Simulation summary

Q: What does r²SCAN give for Tl2ZrF6 (P-3m1)?
A: The volumetric mass density is 6.54 g/cm3, the energy relative to competing phases is 18 meV/atom and the atomisation energy per atom is 4.82 eV atom⁻¹.

Q: What does r2SCAN+rVV10 give for LiMg₅NiCrO₈ (Immm)?
A: The theoretical lowest direct bandgap is 2.43 eV.

Task: estimate the GGA-PBE result for AgPb₂Br₅ (C2/c).
Answer: volumetric mass density 6.20 g/cm3, energy relative to competing phases 28 meV/atom and atomisation energy per atom 2.68 eV atom⁻¹

Task: estimate the r2SCANh result for perovskite calcium stannate.
Answer: theoretical lowest direct bandgap 4.29 eV, theoretical band gap with SOC 4.18 eV, volumetric mass density 5.60 g/cm3 and energy relative to competing phases -28 meV/atom
Experiment gives CaSnO3 (Pnma) a band gap of 4.4 eV (orthorhombic perovskite) and a density of 5.572 g/cm³ (perovskite type, X-ray cell volume).